crystal & symmetry & case & method & result \\
\hline
ordered Rb$_{0.5}$K$_{0.5}$LiSe & P4mm, No. 99 & (110) plane strained biaxially by -1.5% & r²SCAN+D3(BJ) & low-frequency dielectric constant 7.4 \\
V-Ga compound VGa$_3$ & I4/mmm, No. 139 & - & PBEsol & E$_f$ -0.22 eV per atom \\